Compound; Case; Theory; Remark; Result
monoclinic ZrO2; C at an interstitial site, charge +4, C1 symmetry, local vibrational mode: the highest of 4; RPBE at r²SCAN's lattice; "its lab check passed, but had no case like this; the structure may be metastable in r2SCAN"; harmonic vibrational frequency 1479 1/cm
interstitial O in amorphous In-Ga-Zn oxide (In:Ga:Zn = 4:1:1); at a site where it rests at charge 0 as a peroxide ion, with O bonded to Zn at 2.04 Å, In at 2.20 Å, In at 2.46 Å, and O bonded to In at 2.10 Å, In at 2.35 Å; HISS; "a learned potential made the glass; not checked against measurements, and a related check on crystals missed; a single hole may be bound too weakly; one site in one model"; "E_CBM - E(0/−) 0.68 eV; E_CBM - E(−/2−) 1.70 eV; E(0/−) - E_VBM 2.32 eV; E(−/2−) - E_VBM 1.30 eV"